According to r²SCAN+U+rVV10, KMnAcCl6 (P-31c) has a ΔE_hull of 103 meV per atom, a density of 3.19 g cm⁻³ and an energy of formation including the spin-orbit interaction of -2.241 eV/atom.
At the r²SCAN+rVV10 level, C₁₂H₂₄Br₂FeN₂₄O₆ (P1̄) shows a C11 of 30.7 GPa, a C12 of 20.6 GPa, a C13 of 20.7 GPa, a C22 of 42.6 GPa, a C23 of 20.5 GPa and a C33 of 89.0 GPa.
According to r2SCAN, SnRhCu₂ (P4/mmm) has a Bader volume averaged over Cu sites of 12.1 Å3, a Bader volume averaged over Rh sites of 16.9 Å3 and a Bader volume averaged over Sn sites of 15.9 Å3.
According to r2SCAN, ZrHf₃As₂P₂ (P3m1) has a mean atomic volume of 19 Å^3/atom.